Calculated properties

Formula	Space group	System	Functional	Surface energy [J/m²]
NbMo2Ga2	P4/mbm, No. 127	(211)-oriented surface	r2SCAN+rVV10	2.29